Calculations on the (31-2) surface of alpha-AgSbS2 [C2/c] (ending in 3 S over S) with r²SCAN yield a γ_surf of 0.27 J m-2.

Calculations on the Gd₃MnI₃(100) surface [P2₁/m, monoclinic] (top layer I, then I and Gd) with r2SCAN+rVV10 yield a γ_surf of 0.24 J m-2.

With r2SCAN+rVV10, we obtain for the Ba₉La₂S₁₂(133̄) surface [C2/m, monoclinic] (top layer 2 S, then Ba₉La₂S₈) a γ_surf of 0.47 J m-2.

With r²SCAN, we obtain for the LaAgAs₂(010) surface [Pbcm, orthorhombic] (top layer a half-occupied layer of Ag, then 2 As) a γ_surf of 1.22 J m-2.

Calculations on the Ruddlesden-Popper Sr₃Fe₂O₆(101) surface (top layer FeO, then O) with r2SCAN+U yield a γ_surf of 0.91 J m-2.

With r2SCAN+rVV10, we obtain for the (001) surface of SrYScTe4 [P2/m] (ending in half a plane of Sr over 2 Te) a γ_surf of 0.55 J m-2.

With r²SCAN, we obtain for the Pd₂Si(111) surface [P4/nmm, tetragonal] (top layer Si, then Pd) a γ_surf of 1.26 J m-2.

With r²SCAN, we obtain for the MgPtAu₂O₄(111̄) surface [P2/m, monoclinic] (top layer 2 O, then MgPtAu₂) a γ_surf of 1.03 J m-2.

Calculations on the double perovskite Ba₂CoMoO₆(100) surface (top layer a half-occupied layer of Ba, then O) with r2SCAN+U yield a γ_surf of 1.18 J m-2.

With r²SCAN, we obtain for the (001) surface of YFe2B2 [I4/mmm] (ending in half a plane of Y over B) a γ_surf of 2.30 J m-2.

Calculations on the hexagonal GdH₃(101̄0) surface [P3̄c1, trigonal] (top layer GdH₃, then H) with r²SCAN yield a γ_surf of 1.13 J m-2.

With r2SCAN+U, we obtain for the SrTi₄O₈(011) surface [P1̄, triclinic] (top layer a half-occupied layer of O, then a half-occupied layer of O and Ti) a γ_surf of 0.88 J m-2.